Computed values

| Formula | Symmetry | System | Method | Result | lab value |
|---|---|---|---|---|---|
| Mo₄Pt₃Rh | Cmm2 | - | DFT-r2SCAN | formation energy -0.33 eV/atom | - |
| RuNiCuAl₂ | I4mm | - | DFT-PBEsol | lowest optical phonon at the zone centre (negative if imaginary) 143.4 cm⁻¹ | - |
| Ga₄As₂BiP | I-4 | +1.6% biaxial strain in (110), no Poisson relaxation | HSE12s | calculated smallest direct gap 0.482 eV; energy relative to the unstrained cell 6.253 meV/atom; mean in-plane stress, positive in tension 2.516 GPa | - |
| gallium nitride (GaN) | P4₂/mnm | - | DFT-PBEsol | shear modulus (Hill average) 88.41 GPa; Young's modulus (Hill average) 227.1 GPa; energy relative to the wurtzite structure 57.11 meV/atom; Poisson's ratio (Hill average) 0.284; Vickers hardness (empirical estimate) 13.35 GPa | GaN (P63mc): shear modulus 118 GPa, Young's modulus 290 GPa; GaN (wurtzite, P63mc): Poisson's ratio 0.23, Vickers hardness 12 GPa (single crystal, 2 N load, average, as-grown, Vickers indentation) |